Computed values

[LAK] Sc₂HfN₃ in P4/nmm: calculated density = 7.37 g/cc, DOS at E_F = 0.16 per eV per atom